DFT results

[optB88-vdW//rev-vdW-DF2] surface reaction CH₃OH(ad) → CH₃O(ad) + H(ad) on ethylbenzene-modified Mo(321) (1.2 molecules nm⁻²), 1.67 nm² cell, PhEt: ethylbenzene (remark: not checked against measurements): reaction energy (each species adsorbed separately) = -1.89 eV
[rev-vdW-DF2] BHF(a) → BH(a) + F(a) on the Ir(100) facet (remark: not checked against measurements): reaction energy (each species adsorbed separately) = -0.05 eV
[r2SCAN+rVV10//rev-vdW-DF2] reaction C2H4* → 2 CH2* on Al/Cu-terminated θ-CuAl2(101) (remark: not checked against measurements): reaction energy (each species adsorbed separately) = 0.13 eV
[RPBE//rev-vdW-DF2] reaction Al(CH₃)₃F* → Al(CH₃)₂F* + CH₃* on Al-terminated D0₂₃-ZrAl₃(110) (remark: this method puts whole depositions too far uphill): reaction energy (each species adsorbed separately) = -0.47 eV
[rev-vdW-DF2] formation of AlH(CH₃)* and CH₃* from AlH(CH₃)₂* on the Al-terminated (110) face of Al₃Ti precoated with aluminum at 17.1 at./nm², 1.4 nm² cell (remark: this method puts whole depositions too far uphill): reaction energy (each species adsorbed separately) = 0.17 eV
[RPBE//rev-vdW-DF2] reaction Al(EtCp)I* → AlI* + (EtCp)* on Al-terminated NiAl(100) (remark: this method puts whole depositions too far uphill; an adsorbate's ring lies on the surface, and has nearly left its metal): reaction energy (each species adsorbed separately) = -1.46 eV
[r2SCAN+rVV10] fully H-passivated 4H-SiC(000-1) surface, with one H bonded to every outermost C atom, etch step (*Si)3CH + I(g) → (*Si)3C• + HI(g) (I• taking H), 0.98 nm² cell (remark: not checked against measurements; on the hexagonally stacked one of this polytype's two terraces; without the halogen atom's spin-orbit coupling): reaction energy (from the separated reactants to the separated products) = 0.97 eV
[rev-vdW-DF2//r2SCAN+rVV10] otherwise H-terminated Ge(001)-(2×1), reaction Si2H6(g) → SiH3* + SiH3* (dissociative adsorption; SiH3 goes to the Ge atom and SiH3 to the B atom) at the two atoms of one dimer (bare Ge and bare B), 2.56 nm² cell (remark: not checked against measurements; its electronic state is in doubt): reaction energy (from the separated reactants to the product) = -1.78 eV
[RPBE//rev-vdW-DF2] loss of one Cl atom from adsorbed SiCl₂N(CH₃)₂ to the Si/Ti-terminated Ti₅Si₃(0001) surface, leaving SiClN(CH₃)₂* and Cl* (remark: not checked against measurements; the program warned about an electronic state): reaction energy (each species adsorbed separately) = -1.15 eV
[PBE0-D3(BJ) on r2SCAN+rVV10 geometries] a-Si:H with 10 at.% H (H₁₂Si₁₀₈ model), reaction Si-Si + H2S → Si-SH + H-Si of one molecule with one Si-Si bond, lowest found in a search over such bonds (remark: the same calculation in r2SCAN+rVV10 missed its lab check on reaction energies; a learned potential made the glass; some cells of the glass have a lower form; includes a settling of the glass itself): reaction energy (from the free gas and the empty glass, negative if favourable) = -2.07 eV
[RPBE//rev-vdW-DF2] the reaction CHC(O)CHC(O)O* + O* → CC(O)CHC(O)O* + OH* on Rh(100) (remark: not checked against measurements): reaction energy (each species adsorbed separately) = -0.37 eV
[ωB97M-V//r2SCAN+rVV10] α-AlF₃(01-12) (CN = 5 site), ligand transfer F* + HCl → Cl* + HF, which hands Cl to a top Al atom (originally bonded to 5 F), 1.92 nm² cell (remark: not checked against measurements; the ligand ends on another atom): reaction energy (from the most strongly bound state found to the separated products) = 1.50 eV
[RPBE//rev-vdW-DF2] CH₃CH₂CH₂CH* → CH₃CH₂CH₂C* + H* step on a η2-CuAl(001) slab with Al/Cu termination, Miller indices referred to axes b < c < a (remark: not checked against measurements): reaction energy (each species adsorbed separately) = 0.67 eV
[r2SCAN+rVV10//rev-vdW-DF2] decomposition of adsorbed Si₃H₈ to adsorbed SiH₃SiH₂SiH₂ and adsorbed H on silicon-terminated HfSi(210) (indexed with b < c < a) (remark: not checked against measurements; an adsorbate has partly split): reaction energy (each species adsorbed separately) = -0.29 eV
[RPBE//r2SCAN+rVV10] adsorbate-free Pt(111), reaction SiH3* → SiH2* + H* (further dissociation; following SiH4 → SiH3* + H*; the grafted Si is bonded to one Pt of the surface), 1.07 nm² cell (remark: not checked against measurements; its electronic state is in doubt): reaction energy = -0.77 eV
[RPBE//rev-vdW-DF2] CH₃CH₂OH* → CH₂CH₂OH* + H* on Ru(0001) precovered with 0.6 cymene nm⁻², 1.59 nm² cell, cymene: p-cymene (remark: not checked against measurements): reaction energy (each species adsorbed separately) = 0.21 eV
[ωB97M-V//r2SCAN+rVV10] amorphous AlOF model, ligand transfer F* + AlH(CH3)2 → H* + AlF(CH3)2, which hands H to a top Al atom (originally bonded to 4 F and 2 O), 1.39 nm² cell (remark: not checked against measurements; one site of one small amorphous model; the ligand ends on another atom; the starting site has a lower form): reaction energy (from the most strongly bound state found to the separated products) = 2.27 eV
[r2SCAN+rVV10] amorphous-phase LaAlO₃, reaction Al-O + H2O → Al-OH + H-O of one molecule with one Al-O bond, at one 1.73 Å bond picked as typical, with the attacked Al bonded to 4 O, and the leaving O to 2 Al and 2 La at angles of 84°, 118° and 131° to the bond (remark: this method missed its lab check on reaction energies; a learned potential made the glass; other bonds change too; the search is unsure in glasses with a metal; the attacked bond doesn't fully break): reaction energy (from the free gas and the empty glass, negative if favourable) = 0.85 eV
[r2SCAN+rVV10] fluorinated bixbyite Y₂O₃(111) at a bridging F coverage of 3.1 nm⁻², etch step *YF + HCl(g) → *YF-Cl + H (on 1 O), where Cl is shared with Y and Y (HCl splitting its H-Cl bond), at a site with one Y that starts bonded to O at 2.21, O at 2.27, O at 2.30, O at 2.32, O at 2.34 and F at 2.40 Å, 1.94 nm² cell (remark: not checked against measurements): reaction energy (from the separated reactants to the product) = -1.99 eV
[RPBE//rev-vdW-DF2] reaction Ti(N(CH3)2)3(Cp)* + H* → Ti(N(CH3)2)3* + CpH* on N/Ti-terminated TiN(100) (remark: this method puts whole depositions too far uphill): reaction energy (each species adsorbed separately) = -1.26 eV
[r2SCAN+rVV10//rev-vdW-DF2] bond scission in Ta(CO)₃* to give Ta(CO)₂* and CO* on the N-terminated ε-TaN(10-11) slab (remark: this method puts whole depositions too far uphill): reaction energy (each species adsorbed separately) = -0.18 eV
[rev-vdW-DF2//r2SCAN+rVV10] otherwise clean Ge(001)-2×1, strained by −1.5% in its plane, reaction SiH2Cl* → SiH2* + Cl* (decomposition of an adsorbed fragment; the group's Cl moves to a surface Ge atom that is three or more bonds from its site, and its Si atom bonds to a surface Ge atom that is two bonds from its site) at the two atoms of one dimer (Ge-SiH2Cl and Ge-Cl), 2.48 nm² cell (remark: not checked against measurements; a state with two lone dangling bonds may have a lower, spin-polarized form; the reference surface relaxed to a lower form): reaction energy = 0.65 eV
[rev-vdW-DF2//r2SCAN+rVV10] SiO₂(101) (α-cristobalite, 4.9 single silanols/nm²), reaction O-SiH2(NHtBu)* + O → O-SiH(NHtBu)* + OH (hydrogen abstraction by a radical; following O-H* + SiH2(NHtBu)2 → O-SiH2(NHtBu)* + tBuNH2; the grafted Si is bonded to one O of the surface), 1.63 nm² cell (remark: not checked against measurements): reaction energy (from the separated reactants to the separated products) = -0.77 eV, reaction energy (from the separated reactants to the adsorbed products, before desorption) = -1.03 eV, desorption energy of the gaseous product = 0.27 eV
[HSE06-D3(BJ)//r2SCAN+rVV10 with a ωB97M-V cluster correction] otherwise H-covered Si(001)-2×1 with rebonded SB steps, reaction Cl* + H* → HCl(g) (recombinative desorption) at the two atoms of the upper terrace's last dimer (Ge-Cl and Ge-H), 4.73 nm² cell (remark: not checked against measurements): reaction energy (to the separated products) = 2.25 eV